ScGaO3 (Pm-3m) by MACE-MPA-0+D3(BJ) (machine-learned potential) => aggregate compressional wave velocity V$_{P}$ 7.631 km s⁻¹, polycrystalline shear wave velocity 3.766 km s⁻¹, Debye temperature from elastic constants 572.4 K
monoclinic Co$_{2}$GePd$_{2}$Si$_{3}$ (#6) by PBE => DOS near E$_{F}$ (about ±0.2 eV) 0.292 states/eV per atom
tetragonal Al$_{2}$BiLaO$_{6}$ (#132) by PBE (remark: doubtful: it includes the strain energy of another functional's geometry) => energy difference ΔE with respect to the I$\bar{4}$2m ordered configuration 2.290 meV atom⁻¹
orthorhombic diphosphorus pentaselenide (#43) by BLYP => calculated minimum direct band gap 0.535 eV
rock-salt ZrN (Fm-3m) by RPBE (remark: without LO-TO splitting) => highest optical phonon frequency at Γ 466 cm-1
LaCrTeO₆ (P3̄1c) by r2SCAN => formation energy per atom -2.40 eV per atom
hexagonal GdRu$_{3}$Si$_{2}$ (#191) by MACE-MPA-0 (machine-learned potential) => softest optical mode frequency at q = 0 (negative if unstable) 56.33 cm-1
rhombohedral BaCaCl$_{2}$F$_{2}$ (#160) by SevenNet-l3i5 (machine-learned potential) => formation energy per atom -3.12 eV per atom
tetragonal AlGeZn (#99), at the lattice parameters of ZnLiAl by revTPSS (remark: doubtful) => DOS near E$_{F}$ (about ±0.2 eV) 0.377 states/eV per atom, mean Fermi speed 10.57 10⁵ m/s
TiVO4 (I-4m2), started as Imm2 by PBEsol => volumetric mass density 4.122 g cm⁻³, mean nearest-neighbor separation 1.909 Å, cell length a 3.743 Å, c 9.361 Å, shortest V nearest-neighbor distance 1.901 Å
orthorhombic KO$_{6}$Sn$_{2}$Ti (#38) by SevenNet-0 (machine-learned potential) => mean atomic volume 19.8 Å3/atom
LaGaB2O6 (R3) by PBE => C$_{33}$ 114.5 GPa, C$_{44}$ 19.46 GPa, Poisson's ratio ν$_{H}$ in the Hill approximation 0.344, aggregate compressional wave velocity V$_{P}$ 5.735 km s⁻¹, polycrystalline shear wave velocity 2.800 km s⁻¹, Debye temperature from elastic constants 408.6 K
MoNbCN (R3m), at 3 GPa by PBE => volume change -1.054 %
thortveitite-type dimanganese diphosphate (#12) by AM05 => magnetic moment per atom 0.91 Bohr magnetons per atom
CrF3 (R-3c), +1.2% biaxial strain in the (0001) plane by PBEsol+U => magnetic moment per atom 0.75 Bohr magnetons per atom
hexagonal silicon(IV) oxide (#180) by SevenNet-0 (machine-learned potential) => Debye temperature from elastic constants 522.8 K; vs measured: SiO2 (low quartz, P3121): Debye temperature 574 K (from elastic constants, from averaged shear and compressional velocities)